Computed values

PW91 gives Co4CrTi (space group F-43m) an average DOS within approximately ±0.2 eV of the Fermi level of 1.343 states/eV per atom, a spin polarization near EF of -24.95 % and a maximum site-projected spin moment of 2.797 Bohr magnetons.
r²SCAN gives B20 MnSi (space group P213) (+1.6% strain along [111], no Poisson relaxation) (remark: doubtful: the run may have ended in a false, metastable or unconverged electronic or spin state) an average DOS within approximately ±0.2 eV of the Fermi level of 0.437 states/eV per atom, a spin polarization near EF of 0.25 % and a maximum site-projected spin moment of 2.177 Bohr magnetons. When unstrained MnSi (cubic B20, P213) is measured, the ordered moment is 0.4 μB (for Mn, helimagnetic ordered state).
r2SCAN+D3(BJ)-ATM predicts that SnSTe (space group P21/m) (+3% biaxial strain in the (010) plane, other dimensions held) has an average DOS within approximately ±0.2 eV of the Fermi level of 0.192 states/eV per atom.
LDA predicts that GaB2N2As (space group P3m1) (in the GaB2N2P lattice) has an average DOS within approximately ±0.2 eV of the Fermi level of 0.058 states/eV per atom.
GGA-PBEsol predicts that ZrHf2Y (space group Pmm2) (uniaxial strain ε = +1.2% along [001]) has an average DOS within approximately ±0.2 eV of the Fermi level of 0.837 states/eV per atom, an average band velocity magnitude at EF of 2.799 10⁵ m/s, a strain energy per atom of 1.365 meV per atom and a uniaxial stress (+ tensile, − compressive) of 1.415 GPa.
LDA gives AgCu (space group P4/mmm) (+3% uniaxial strain along [001], other dimensions held) an average DOS within approximately ±0.2 eV of the Fermi level of 0.270 states/eV per atom and an average band velocity magnitude at EF of 10.32 10⁵ m/s.
GGA-PBEsol predicts that FeB-type TiSi (under 7.5 GPa) has an average DOS within approximately ±0.2 eV of the Fermi level of 0.279 states/eV per atom.
r²SCAN predicts that TiK2TeO6 (space group Amm2) has an average DOS within approximately ±0.2 eV of the Fermi level of 0.049 states/eV per atom.
PW91 gives TiTaNb2N4 (space group P4/mmm) an average DOS within approximately ±0.2 eV of the Fermi level of 0.451 states/eV per atom.
r²SCAN gives Bi2Pt (space group P31m) (-3% (0001) biaxial strain) an average DOS within approximately ±0.2 eV of the Fermi level of 0.316 states/eV per atom.
GGA-PBEsol gives ZrGe2 (space group Fddd) (in the TiGe2 lattice) an average DOS within approximately ±0.2 eV of the Fermi level of 0.292 states/eV per atom.
LDA gives WPbS3Se (space group P3m1) an average DOS within approximately ±0.2 eV of the Fermi level of 0.359 states/eV per atom.